Crystal; Symmetry; System; Method; Relative change in resistivity for a tenfold reduction in the assumed scattering rate [%]; Electronic contribution to the thermal conductivity of the paramagnetic phase at 600 K (DMFT) [W m-1 K-1]
corundum-type divanadium trioxide; No. 167; double counting: following, bands: r2scan, kelvin: 600; r2SCAN+DMFT at 600 K; 6; 3.5